KNb2CS2 (P-3m1) by r2SCAN => V/N 17 Å^3/atom
ordered Hg0.5Zn0.5Se0.75S0.25 (C2, #5) by HSEsol => V/N 24 Å^3/atom
ZrAu4Al2 intermetallic (I4/mmm, #139) by r2SCAN => V/N 17 Å^3/atom
CaCu12Be5Ge6Se24 (C2, #5) by HSE06 => V/N 21 Å^3/atom